DFT results

| compound | symmetry | functional | result | experiment |
|---|---|---|---|---|
| cubic perovskite strontium ferrate(IV) | - | r2SCAN+SOC | DOS within ~0.2 eV of E<sub>F</sub> 0.170 states/eV per atom; largest on-site spin moment 3.341 Bohr magnetons; maximum absolute site-resolved orbital moment m<sub>orb</sub> 0.015 Bohr magnetons | ordered moment 2.7 μB (perovskite, for Fe, 77 K, helical spin structure) |
| WIr<sub>2</sub>Cu intermetallic | I4/mmm, tetragonal | r2SCAN+rVV10 | E<sub>f</sub> -0.18 eV/atom | - |